DFT results

Q: What does the study of a defect (r2SCAN+rVV10, against HSE06's band edges, with one trapped carrier's self-interaction removed) give for P at the Se position in tetragonal In2TeSe4 (I4/m, tetragonal)?
A: The E_f(defect) at E_F = (E_V + E_C)/2 for the most favorable chemical potentials is 1.63 eV.

Task: estimate the r2SCAN+rVV10 result for trigonal Al2Se3 (P-3m1, trigonal).
Answer: interlayer sliding barrier 1.81 meV/Å^2

Task: estimate the r2SCAN+rVV10 result for cubic Tl3TaS4 (I-43m, cubic).
Answer: formation energy from the elements -0.8 eV atom⁻¹

Q: What does r2SCAN+U give for orthorhombic Tb2CrSbO7 (Imma, orthorhombic)?
A: The K_0 is 196 GPa.